Calculated properties

With HSE06 on r2SCAN geometries, we obtain for an O vacancy (charge +1; the missing O was bonded to 2 In and 1 Zn; nearest metals In at 2.0 Å, In at 2.5 Å, Zn at 2.7 Å, Ga at 3.3 Å and In at 3.6 Å) in amorphous InGaZnO4 of low density (4.75 g/cm³) (remark: not checked against measurements; a learned potential made the glass; this form is never the stable one in HSE06) a standard deviation of the whole ESR pattern from In, Ga and H hyperfine splittings of 499.2 mT, a standard deviation of the whole ESR pattern from In, Ga and H hyperfine splittings (without the nucleus that adds most) of 3.3 mT and a participation ratio of the spin (as a share of a cell of about 170 atoms) of 0.029.